Simulation summary

[SevenNet-0 (machine-learned potential)] BaSrZnMoO6 (No. 216) (remark: without LO-TO splitting): maximum zone-center phonon frequency (no LO-TO splitting) = 774 cm⁻¹
[r²SCAN+D3(BJ)] SnPtS2Se2 (No. 10): volume per atom = 22.6 A^3/atom